Computed values

LDA + Kubo-Greenwood on PBEsol geometries run on Mo (Im-3m), randomly placed Ge atoms on Mo sites, 3.0 per 100 lattice sites, atoms at rest, averaged over directions finished: residual resistivity ρ_0 = 20.8 μΩ·cm, ratio of residual resistivity ρ_0 to defect content = 6.9 μΩ cm per % of sites
LDA + Kubo-Greenwood on PBEsol geometries run on Ta (elemental tantalum) (Im-3m, no. 229), Zn randomly substituted for Ta, concentration of 6.0 per 100 host sites, no thermal vibrations, isotropic average finished: residual resistivity ρ_0 = 28.9 μΩ·cm, ratio of residual resistivity ρ_0 to defect content = 4.8 μΩ cm per % of sites
PBEsol + Kubo-Greenwood run on PtAl2 (Fm-3m), randomly placed Pt vacancies, 5.8 per 100 lattice sites, or 17% of the Pt sites, atoms at rest, averaged over directions (remark: spin-orbit coupling, which is left out, would probably raise it) finished: residual resistivity ρ_0 = 26.7 μΩ·cm, ratio of residual resistivity ρ_0 to defect content = 4.6 μΩ cm per % of sites
LDA + Kubo-Greenwood on PBEsol geometries run on NiSi (Pnma), randomly placed In atoms on Si sites, 3.1 per 100 lattice sites, or 6% of the Si sites, atoms at rest, averaged over directions (remark: the extrapolation to zero broadening is over 20% unsure) finished: residual resistivity ρ_0 = 11.3 μΩ·cm, ratio of residual resistivity ρ_0 to defect content = 3.6 μΩ cm per % of sites
PBEsol + Kubo-Greenwood run on Ni36Al54N10 in the amorphous state, quenched from the liquid, stationary atoms (remark: the same calculation in r2SCAN missed its lab check on glasses; a learned potential made the glass) finished: residual resistivity ρ_0 = 183 μΩ·cm
LDA + Kubo-Greenwood on PBEsol geometries run on RuAl (ruthenium monoaluminide) (Pm-3m, no. 221), anti-site disordering, order parameter η = 0.75 (η = 1 ordered, η = 0 random), parallel initial spins, ions fixed, isotropic average, Mott two-current model (channel conductivities added) (remark: not checked against measurements; spin mixing could raise it) finished: residual resistivity ρ_0 = 160 μΩ·cm
PBEsol + Kubo-Greenwood run on Al3Sc (scandium trialuminide) (Pm-3m, no. 221), In randomly substituted for Al, concentration 33% on the aluminum sublattice, 25.0 per 100 sites overall, frozen ions, orientationally averaged (remark: over 15% unsure, as the sampled cells differ) finished: residual resistivity ρ_0 = 12.8 μΩ·cm, ratio of residual resistivity ρ_0 to defect content = 0.51 μΩ cm per % of sites
r²SCAN + Kubo-Greenwood on PBEsol geometries run on LuSi (Cmcm), antisite disorder, long-range order parameter 0.75, where 1 is ordered and 0 random, atoms at rest, averaged over directions (remark: not checked against measurements; the lattice partly rebuilt itself on relaxing; a cell changed shape, which a film might not allow; not fully relaxed) finished: residual resistivity ρ_0 = 202 μΩ·cm
LDA + Kubo-Greenwood on PBEsol geometries run on amorphous W72B18N10, melt-quenched, atoms at rest (remark: the same calculation in r2SCAN missed its lab check on glasses; a learned potential made the glass) finished: residual resistivity ρ_0 = 155 μΩ·cm
LDA + Kubo-Greenwood on PBEsol geometries run on W48B12N40 in the amorphous state, quenched from the liquid, stationary atoms (remark: the same calculation in r2SCAN missed its lab check on glasses; some light atoms bonded to each other; not fully relaxed; a learned potential made the glass) finished: residual resistivity ρ_0 = 254 μΩ·cm
r²SCAN + Kubo-Greenwood on PBEsol geometries run on TiSi2 (titanium disilicide) (Fddd, no. 70), Mg randomly substituted for Ti, concentration 36% on the titanium sublattice, 11.9 per 100 sites overall, frozen ions, orientationally averaged finished: residual resistivity ρ_0 = 106 μΩ·cm, ratio of residual resistivity ρ_0 to defect content = 8.9 μΩ cm per % of sites
PBEsol + Kubo-Greenwood run on CoSi2 (cobalt disilicide) (Fm-3m, no. 225), Cu randomly substituted for Co, concentration 17% on the cobalt sublattice, 5.8 per 100 sites overall, frozen ions, orientationally averaged (remark: the extrapolation to zero broadening is over 20% unsure) finished: residual resistivity ρ_0 = 8.8 μΩ·cm, ratio of residual resistivity ρ_0 to defect content = 1.5 μΩ cm per % of sites